DFT results

protonolysis reaction SiCl₄(g) + (CH₃)₂NNH₂(g) → SiCl₃NHN(CH₃)₂(g) + HCl(g) | ωB97M-V//ωB97X-D3(BJ) (remark: this method missed its lab check on activation energies) | H(TS) − H(separated reactants) at 298 K on the singlet (S = 0) surface: 65.3 kJ/mol
rearranged amorphous SiO₂ with free OH, then modified by adding 4.1 HCl per nm², recoil ejection of SiCl2 from the surface, recoil: 32.21 eV to whole SiCl₂, direction: outward normal, Si-O bonds to surface: 2, depth of group's Si below highest atom: 1.29 Å, cell: 1.45 nm², temperature: 0 K, one trajectory | r2SCAN molecular dynamics (remark: a learned potential made the glass) | net spin moment inside the atomic spheres of the SiCl₂ at 56.72 fs: 0.79 μB | net spin moment inside the atomic spheres of the SiCl₂ at 67.22 fs: 0.94 μB | net spin moment inside the atomic spheres of the SiCl₂ at 76.22 fs: 0.97 μB | net spin moment inside the atomic spheres of the SiCl₂ at 86.72 fs: 1.01 μB